{"formula": "AuCu3-type YIn3", "sg": "Pm-3m", "case": "(111) surface, 8.1 Å film", "xc": "DFT-LDA", "remark": "doubtful", "density of electronic states g(E) within roughly 0.2 eV on either side of the Fermi level [states/eV per atom]": 0.647}
{"formula": "tetragonal ordered Mg₀.₇₅Zn₀.₂₅O(110)", "sg": "No. 123", "case": "4.2 Å film", "xc": "DFT (PBEsol)", "surface energy σ [J m-2]": 0.93}
{"formula": "rhombohedral BiSb₅Ni₆", "sg": "No. 155", "xc": "DFT (PBE)", "remark": "doubtful: it includes the strain energy of another functional's geometry", "formation enthalpy [eV atom⁻¹]": -0.21}
{"formula": "trigonal NbWMo", "sg": "No. 156", "xc": "DFT (PBEsol)", "density of electronic states g(E) within roughly 0.2 eV on either side of the Fermi level [states/eV per atom]": 0.490, "Fermi-surface average of v_F [10⁵ m/s]": 7.701}
{"formula": "FeSi-type OsSi", "sg": "P213", "case": "Co substituting for Os, 25% Co", "xc": "DFT (PBE)", "lattice parameter a [Å]": 4.717, "mean distance between the dopant and its 4 nearest neighbours [Å]": 2.366, "relative change in volume per atom [%]": -4.705}
{"formula": "IrPd2NiSi2", "sg": "P3m1", "case": "(11-20) surface, 4.0 Å film", "xc": "DFT (PBEsol)", "surface energy σ [J m-2]": 1.90}
{"formula": "α-LiGaO₂(11-20)", "case": "8.7 Å film", "xc": "SevenNet-l3i5 (machine-learned potential)", "surface energy σ [J m-2]": 1.36}
{"formula": "tetragonal TiVC₂(110)", "sg": "No. 123", "case": "10.5 Å film", "xc": "r2SCAN meta-GGA", "surface energy σ [J m-2]": 1.45}
{"formula": "hexagonal MnPdSi", "sg": "No. 189", "xc": "DFT (PBE)", "remark": "doubtful: it includes the strain energy of another functional's geometry", "formation enthalpy [eV atom⁻¹]": -0.38}
{"formula": "HfTa2C3", "sg": "I4/mmm", "case": "Zr substituting for Hf, 1 in 5", "xc": "SevenNet-0 (machine-learned potential)", "ΔE_sub [eV]": 0.31}
{"formula": "GaAlN2", "sg": "P3m1", "case": "(11-20) surface, 6.2 Å film", "xc": "MACE-MPA-0+D3(BJ) (machine-learned potential)", "surface energy σ [J m-2]": 2.22}
{"formula": "rhombohedral ordered SnS₁.₂₅Se₀.₇₅", "sg": "No. 160", "case": "Al_{Sn} center (next to 3 S and 3 Se), 1 in 8", "xc": "r2SCAN meta-GGA", "total spin magnetic moment of the cell [μ_B]": 0.997, "largest local magnetic moment (spin contribution) [μ_B]": 0.178}
{"formula": "PtSTe", "sg": "P63mc", "case": "sheet, 3 layers", "xc": "DFT-LDA", "remark": "doubtful", "E_vac − E_F [eV]": 4.55}
{"formula": "tetragonal Cr₂Tl", "sg": "No. 139", "xc": "DFT (PBEsol)", "density of electronic states g(E) within roughly 0.2 eV on either side of the Fermi level [states/eV per atom]": 0.926, "Fermi-surface average of v_F [10⁵ m/s]": 2.970}
{"formula": "monoclinic ordered Ga₀.₈₇₅Al₀.₁₂₅P₀.₃₇₅As₀.₆₂₅", "sg": "No. 6", "xc": "DFT (PBE)", "remark": "doubtful: it includes the strain energy of another functional's geometry", "formation enthalpy [eV atom⁻¹]": -0.38}
{"formula": "CoNiGeSi", "sg": "Pmc21", "xc": "DFT (PBE)", "mean atomic volume [Å^3/atom]": 12.8}
{"formula": "orthorhombic IrCuGe₂(010)", "sg": "No. 58", "case": "9.8 Å film", "xc": "DFT (PBEsol)", "surface energy σ [J m-2]": 1.36}
{"formula": "tetragonal ordered Sn₀.₇₅Si₀.₂₅", "sg": "No. 115", "xc": "DFT (PBEsol)", "mean atomic volume [Å^3/atom]": 24.1}
{"formula": "rhombohedral ordered Ge₀.₂₅Si₀.₇₅", "sg": "No. 160", "case": "In_{Si} center (next to 3 Ge and 1 Si), under +1.5% of biaxial strain in the (0001) plane ({111} on the underlying cubic axes), 1 in 21", "xc": "DFT (PBE)", "ΔE_sub [eV]": 1.06}
{"formula": "cubic ordered Sc₀.₇₅In₀.₂₅N", "sg": "No. 215", "xc": "DFT (PBE)", "mean atomic volume [Å^3/atom]": 15.0}
{"formula": "HfZrGe2S2", "sg": "P4mm", "case": "Br substituting for S (next to 4 Hf and 1 Zr), 1 in 8", "xc": "DFT (PBE)", "density of electronic states g(E) within roughly 0.4 eV on either side of the Fermi level [states/eV per atom]": 0.253}
{"formula": "cubic Ti₃Ag(111)", "sg": "No. 221", "case": "11.7 Å film", "xc": "DFT-LDA", "remark": "doubtful: it includes the strain energy of another functional's geometry", "surface energy σ [J m-2]": 2.00}
{"formula": "rhombohedral ordered Mg₀.₅Zn₀.₅O", "sg": "No. 166", "xc": "PBE+D3(BJ)", "mean atomic volume [Å^3/atom]": 9.7}
{"formula": "CaNi2As2", "sg": "I4/mmm", "case": "(100) surface, 6.2 Å film", "xc": "DFT (PBE)", "mean nearest-neighbor separation [Å]": 2.453, "geometric slab thickness excluding atomic radii [Å]": 4.456, "shortest interatomic distance d_min [Å]": 2.273}